At the PBEsol at r2SCAN's lattice level, a fluorine interstitial defect adjacent to sulfur on the nitrogen site in α-gallium nitride (defect charge 0, Cs point symmetry) shows an average distance between the defect F atom and 2 neighboring Ga atoms of 1.998 Å.